At the GGA-PBE level, As3PNb4O16 (P1) (remark: doubtful: it includes the strain energy of another functional's geometry) shows a ΔEf of -2.04 eV per atom.
At the SevenNet-0 (machine-learned potential) level, triclinic Pb2BaAs2O8 (P1) shows a ΔEf of -1.67 eV per atom.
According to MACE-MPA-0 (machine-learned potential), trigonal GaCuS2 (P3m1) has a ΔEf of -0.51 eV per atom.
According to r²SCAN, rhombohedral ordered Sn0.5Ge0.5 (R-3m) (remark: doubtful: it includes the strain energy of another functional's geometry) has a ΔEf of 0.04 eV per atom.
According to GGA-PBE, orthorhombic PtCoSi2 (Pmn2_1) (remark: doubtful: it includes the strain energy of another functional's geometry) has a ΔEf of -0.60 eV per atom.
According to LDA+SOC, monoclinic ordered W0.75Mo0.25SeTe0.75S0.25 (Pm) (remark: doubtful: it includes the strain energy of another functional's geometry) has a ΔEf of -0.45 eV per atom.
At the LDA level, B3AlN4 (P3m1) (remark: doubtful: it includes the strain energy of another functional's geometry) shows a ΔEf of -1.56 eV per atom.
At the SevenNet-l3i5 (machine-learned potential) level, MgZnSi2P4 (P21) shows a ΔEf of -0.38 eV per atom.
At the PET-MAD-S 1.6+D3(BJ) (machine-learned potential) level, orthorhombic BiSbS2I2 (Pmc2_1) shows a ΔEf of -0.61 eV per atom.
According to GGA-PBE, trigonal ordered In0.5Al0.5N (P3m1) (remark: doubtful: it includes the strain energy of another functional's geometry) has a ΔEf of -0.53 eV per atom.
According to r²SCAN, tetragonal In4ScY7N12 (I4/mmm) has a ΔEf of -1.27 eV per atom.
According to GGA-PBEsol, orthorhombic Zn4MgS4O (Imm2) has a ΔEf of -1.10 eV per atom.
According to MACE-MPA-0 (machine-learned potential), cubic ordered Ta0.75Nb0.25 (Fm-3m) has a ΔEf of 0.00 eV per atom.
At the SCAN level, PtPdSi2 (Pmc21) (remark: doubtful: it includes the strain energy of another functional's geometry) shows a ΔEf of -0.70 eV per atom.
At the GGA-PBEsol level, orthorhombic MoWS3O (Amm2) shows a ΔEf of -0.80 eV per atom.
According to GGA-PBE, orthorhombic SrI2 (Pnma) has a ΔEf of -1.86 eV per atom. Measurements on SrI2 (Pbca) find a formation enthalpy of -558.1 kJ/mol (298 K).
According to PET-OMAD-S (machine-learned potential), a 2D sheet of monoclinic ordered Zr0.5Ti0.5Se2 (P2/m) (1-layer slab) (remark: doubtful: it includes the strain energy of another functional's geometry) has a ΔEf of -1.20 eV per atom.
According to TPSS, tetragonal SnHfO4 (P-42_1m) (remark: doubtful: it includes the strain energy of another functional's geometry) has a ΔEf of -2.61 eV per atom.
At the GGA-PBE level, trigonal Ti2ZrSr3O9 (P-3m1) (remark: doubtful: it includes the strain energy of another functional's geometry) shows a ΔEf of -3.16 eV per atom.
At the LDA level, tetragonal TiWO4 (I-4m2) (remark: doubtful: it includes the strain energy of another functional's geometry) shows a ΔEf of -2.77 eV per atom.
At the GGA-PBE level, TaNb2N3 (P-62m) shows a ΔEf of -1.12 eV per atom.
At the RPBE level, monoclinic ordered InSe0.75S0.25 (Pm) (remark: doubtful: it includes the strain energy of another functional's geometry) shows a ΔEf of -0.48 eV per atom.
According to LDA, trigonal FeAl2Co3 (P-3m1) (remark: doubtful: it includes the strain energy of another functional's geometry) has a ΔEf of -0.40 eV per atom.
According to PBE+D3(BJ), rhombohedral Sn4C3Ge (R3m) (remark: doubtful: it includes the strain energy of another functional's geometry) has a ΔEf of 0.83 eV per atom.
At the PET-OMAD-S+D3(BJ) (machine-learned potential) level, AgInI4 (P2/m) shows a ΔEf of -0.70 eV per atom.
At the r²SCAN level, rhombohedral GaSbP6 (R3m) (remark: doubtful: it includes the strain energy of another functional's geometry) shows a ΔEf of 0.02 eV per atom.
At the r²SCAN level, a 2D sheet of GaNiS2BrCl shows a ΔEf of -0.69 eV per atom.
At the r²SCAN level, orthorhombic MoTaWNb2 (Amm2) shows a ΔEf of -0.09 eV per atom.
At the r²SCAN level, orthorhombic AlIn2NAs2 (Imm2) (remark: doubtful: it includes the strain energy of another functional's geometry) shows a ΔEf of -0.29 eV per atom.
At the r²SCAN level, a 2D sheet of monoclinic SnHfS2Se2 (Pm) (1-layer slab) (remark: doubtful: it includes the strain energy of another functional's geometry) shows a ΔEf of -1.00 eV per atom.
According to PET-MAD-S 1.6 (machine-learned potential), Ga2Al3P3As2 (Imm2) has a ΔEf of -0.60 eV per atom.
At the PET-OMat-S (machine-learned potential) level, BaZn2P2 (I4/mmm) shows a ΔEf of -0.67 eV per atom.